Computed values

Crystal & System & Functional & Result \\
\hline
gaseous Ru(CO)4(NCMe) & NCMe: acetonitrile & PBE0-D3(BJ) & permanent electric dipole moment 7.34 D; HOMO level -6.16 eV; calculated HOMO/LUMO gap, ΔEH-L 5.01 eV; ZPE 210.5 kJ mol⁻¹; standard-state entropy at 298 K 498 J/(mol K); harmonic vibrational frequency of the most intense IR band 2066 cm-1 \\
neutral Sc atom interacting with a neutral Mn atom in vacuum & most stable electronic state found, plus sign indicates excess positive charge on the Mn side & scalar-relativistic r²SCAN & dipole moment μ at an interatomic distance of 1.8 Å -1.22 D; dipole moment μ at an interatomic distance of 2 Å -1.89 D \\
gaseous PMe2(CF3) & - & PBE0-D3(BJ) & permanent electric dipole moment 2.69 D; HOMO level -7.35 eV; calculated HOMO/LUMO gap, ΔEH-L 7.06 eV; ZPE 236.9 kJ mol⁻¹; standard-state entropy at 298 K 374 J/(mol K); harmonic vibrational frequency of the most intense IR band 1185 cm-1 \\
gaseous ZrCl3(NSi2H6) & name: trichloro(disilylamido)zirconium & ωB97M-V without VV10//ωB97X-D3(BJ) & net dipole moment 2.63 D \\
neutral F atom interacting with a neutral Re atom in vacuum & most stable electronic state found, plus sign indicates excess positive charge on the Re side & scalar-relativistic r²SCAN & dipole moment μ at an interatomic distance of 0.2 Å -0.30 D; dipole moment μ at an interatomic distance of 0.25 Å -0.91 D; dipole moment μ at an interatomic distance of 0.3 Å 0.22 D; dipole moment μ at an interatomic distance of 0.35 Å 2.16 D; dipole moment μ at an interatomic distance of 0.4 Å -0.10 D; dipole moment μ at an interatomic distance of 0.45 Å -0.69 D \\
an isolated pair of neutral K and I atoms & lowest electronic state found, positive if the I end is positive & scalar-relativistic r²SCAN & dipole moment μ at an interatomic distance of 1.2 Å -0.38 D; dipole moment μ at an interatomic distance of 1.3 Å -0.67 D; dipole moment μ at an interatomic distance of 1.4 Å -0.13 D; dipole moment μ at an interatomic distance of 1.5 Å -0.59 D; dipole moment μ at an interatomic distance of 1.6 Å -1.55 D; dipole moment μ at an interatomic distance of 1.8 Å -4.35 D \\
neutral Al atom interacting with a neutral Cd atom in vacuum & most stable electronic state found, plus sign indicates excess positive charge on the Cd side & scalar-relativistic r²SCAN & dipole moment μ at an interatomic distance of 1.1 Å -0.04 D; dipole moment μ at an interatomic distance of 1.2 Å -0.04 D; dipole moment μ at an interatomic distance of 1.3 Å -0.01 D; dipole moment μ at an interatomic distance of 1.4 Å 0.05 D; dipole moment μ at an interatomic distance of 1.5 Å 0.15 D; dipole moment μ at an interatomic distance of 1.6 Å 0.19 D \\
gaseous NbF5(NH3) & - & PBE0-D3(BJ) & permanent electric dipole moment 4.66 D; HOMO level -10.76 eV; calculated HOMO/LUMO gap, ΔEH-L 8.29 eV; ZPE 132.0 kJ mol⁻¹; standard-state entropy at 298 K 392 J/(mol K); harmonic vibrational frequency of the most intense IR band 698 cm-1 \\
gaseous Hdmpd & Hdmpd: 2,4-dimethyl-1,3-pentadiene, dmpd: 2,4-dimethylpentadienyl & ωB97X-D3(BJ) & net dipole moment 0.53 D \\
gaseous Mo(NH2)4 & - & PBE0-D3(BJ) & permanent electric dipole moment 0.00 D; HOMO level -4.16 eV; calculated HOMO/LUMO gap, ΔEH-L 3.75 eV; ZPE 269.9 kJ mol⁻¹; standard-state entropy at 298 K 362 J/(mol K); harmonic vibrational frequency of the most intense IR band 514 cm-1 \\
gaseous Y(OH)2 & name: dihydroxoyttrium & ωB97M-V without VV10//ωB97X-D3(BJ) & net dipole moment 0.33 D \\
gaseous [InCl2(OH)]2 & - & PBE0-D3(BJ) & permanent electric dipole moment 0.03 D; HOMO level -9.28 eV; calculated HOMO/LUMO gap, ΔEH-L 6.55 eV; ZPE 87.0 kJ mol⁻¹; standard-state entropy at 298 K 494 J/(mol K); harmonic vibrational frequency of the most intense IR band 463 cm-1 \\